Computed values

| Formula | Symmetry | Method | Static dielectric constant |
|---|---|---|---|
| orthorhombic VMg3O4 | #65 | PBEsol+U | 10 |
| cubic Ga2Cu3CaSb2O12 | #201 | r²SCAN and HSE06 | 15 |
| orthorhombic YSeF | #63 | r2SCAN | 12 |
| orthorhombic ordered Mg0.5Cd0.5Te | #26 | r²SCAN and r²SCAN+rVV10 | 9 |
| monoclinic SrScO5As | #15 | r2SCAN | 14 |
| LiZnPO4·H2O | Pna21 | r2SCAN | 5 |
| tetragonal Sc2SiO5 | #141 | r2SCAN | 13 |
| rhombohedral MgCaP2Se6 | #146 | r²SCAN and r²SCAN+rVV10 | 8 |
| rhombohedral SnMgBi2O6 | #146 | r2SCAN | 34 |
| monoclinic MoLaBa2O6 | #12 | r²SCAN+U and HSE06 | 43 |
| orthorhombic ScCu3O6 | #65 | r²SCAN and HSE06 | 18 |
| triclinic ordered CaZr0.5Ti0.5SiO5 | #2 | r2SCAN | 19 |
| monoclinic V4SrO10 | #8 | r²SCAN+U and HSE06 | 21 |
| tetragonal AuAgF4 | #140 | r2SCAN | 6 |
| tetragonal In2Te2Se | #109 | r²SCAN and r²SCAN+rVV10 | 9 |
| orthorhombic CuBaO2 | #63 | PBEsol+U | 16 |